Simulation summary

formula  symmetry  theory  formation energy per atom [eV atom⁻¹]
tetragonal BaZnAl3  I-4m2  GGA-PBEsol  -0.23